Crystal & Case & Method & Remark & Shortest edge of the pseudocubic cell [Å] & Middle edge of the pseudocubic cell [Å] & Longest edge of the pseudocubic cell [Å] \\
\hline
Gd-doped polar orthorhombic HfO$_2$ (Pca2₁) with Gd on 6.25% of cation sites and charge-compensating vacancies on 1.56% of O sites & clamped to the polar phase's (111) plane at +3% biaxial strain, in its own lowest orientation, one quasi-random Hf30Gd2O63 cell & DFT-PBEsol & not checked against measurements & 5.107 & 5.117 & 5.310 \\
polar orthorhombic (Pca21) ZrO2 with Sn on 6.25% of the cation sites & clamped to the polar phase's (001) plane at 0% biaxial strain, in its own lowest orientation, one quasi-random Zr30Sn2O64 cell & DFT-r2SCAN & not checked against measurements & 5.068 & 5.100 & 5.297 \\